First-principles data

Calculations on Sc5InAlN7 [R3m] with PBEsol yield a ΔH_f of -1.59 eV atom⁻¹.